Calculations on the gas-phase dissociative ionization e⁻ + In(CH2Ph)Cl2 → In(CH2Ph)Cl + Cl⁺ + 2 e⁻ with PBE0-D3(BJ)//ωB97X-D3(BJ) (remark: not checked against measurements) yield a reaction threshold energy from thermochemistry at 0 K of 16.66 eV.
Calculations on the gas-phase electron-impact dissociative ionization ZrCl(OH)2 + e⁻ → OH⁺ + ZrCl(OH) + 2e⁻ with ωB97M-V//ωB97X-D3(BJ) (remark: not checked against measurements; a ground state's spin is unsure) yield a reaction threshold energy from thermochemistry at 0 K of 18.69 eV.
With CCSD(T)//ωB97X-D3(BJ), we obtain for the gas-phase dissociative ionization e⁻ + ZnEtF → ZnF⁺ + C2H5 + 2 e⁻ (remark: not checked against measurements) a reaction threshold energy from thermochemistry at 0 K of 12.48 eV.
Calculations on the ionizing collision of an electron with a free CoHF molecule producing CoH + F⁺ + 2e with B2GP-PLYP-D3(BJ)//ωB97X-D3(BJ) (remark: not checked against measurements; spin-contaminated; an electronic state is unsure) yield a reaction threshold energy from thermochemistry at 0 K of 22.87 eV.
With CCSD(T)//ωB97X-D3(BJ), we obtain for the gas-phase dissociative ionization e⁻ + AlMe3(NH3) → AlMe2(NH3)⁺ + CH3 + 2 e⁻ (remark: not checked against measurements) a reaction threshold energy from thermochemistry at 0 K of 8.59 eV.
Calculations on the gas-phase dissociative electron attachment e⁻ + Et2S → CH3CHSCH2CH3 + H⁻ (parent molecule: diethyl sulfide) with r²SCAN-D4//ωB97X-D3(BJ) (remark: not checked against measurements) yield a reaction threshold energy from thermochemistry at 0 K of 2.97 eV.
Calculations on the gas-phase dissociative electron attachment e⁻ + SnCp2 → SnCp⁻ (rearranged) + Cp with PBE0-D3(BJ)//ωB97X-D3(BJ) (remark: not checked against measurements) yield a reaction threshold energy from thermochemistry at 0 K of 1.84 eV.
Calculations on the gas-phase DI channel e⁻ + IrOF → 2e⁻ + IrF⁺ + O with CCSD(T)//ωB97X-D3(BJ) (remark: not checked against measurements; a large triples correction; includes a large, rough spin-orbit shift) yield a reaction threshold energy from thermochemistry at 0 K of 15.50 eV.
With B2GP-PLYP-D3(BJ)//ωB97X-D3(BJ), we obtain for the gas-phase dissociative ionization e⁻ + Ta(NEt)F3 → TaF3⁺ + NEt + 2 e⁻ (remark: not checked against measurements) a reaction threshold energy from thermochemistry at 0 K of 14.22 eV.
Calculations on the ionizing collision of an electron with a free GeH3F molecule producing GeH3 + F⁺ + 2e with CCSD(T)//ωB97X-D3(BJ) (remark: not checked against measurements) yield a reaction threshold energy from thermochemistry at 0 K of 22.71 eV.
Calculations on the gas-phase dissociative electron attachment e⁻ + Ir(acac)(C2H4) → Ir(C2H4)⁻ + acac (acac: acetylacetonato) with B2GP-PLYP-D3(BJ)//ωB97X-D3(BJ) (remark: not checked against measurements; a ground state's spin is unsure) yield a reaction threshold energy from thermochemistry at 0 K of 3.34 eV.
Calculations on the gas-phase dissociative electron attachment e⁻ + InCl2(OSiMe3) → InCl(OSiMe3)⁻ + Cl with r²SCAN-D4//ωB97X-D3(BJ) (remark: not checked against measurements) yield a reaction threshold energy from thermochemistry at 0 K of 0.57 eV.